First-principles data

According to r²SCAN+rVV10, V₂Ti₂O₇ (010) [No. 2] (15.0 Å slab) has a highest spin moment of any atom of 1.593 μ_B.

At the MS-B86bl level, the (110) surface of TiMnRuAl [F-43m] (6.3 Å film) (remark: doubtful) shows a work function Φ of 4.47 eV.